Simulation summary

Crystal & Case & Theory & Remark & Quadrupole coupling C_Q of ¹⁷O [MHz] & Field-gradient asymmetry η \\
\hline
amorphous ternary oxide containing indium and gallium in a mole ratio of 1 to 2 & O atom (bonded to 1 In and 2 Ga; 3.19 Å from the defect) at an O vacancy holding one H (charge -1; as H on metal; the missing O was bonded to 2 Ga; nearest metals Ga at 1.4 Å, Ga at 1.7 Å, Ga at 2.6 Å, In at 2.9 Å and In at 3.5 Å) & r2SCAN & such values missed their lab check; a learned potential made the glass; metals trap two of the electrons, and in HSE06 such forms are almost never as stable as charge +1 & 5.24 & 0.21 \\